Simulation summary

AM05 predicts that ordered Ge0.5Si4.5C in Cm, #8 (-1.5% biaxial strain parallel to (010)) has a mean density of states in a window of roughly ±0.4 eV centred on EF of 0.114 states/eV per atom. RPBE predicts that Pb8C5Ge3 in Pm (at 10 GPa) has a calculated bandgap of 0.0 eV.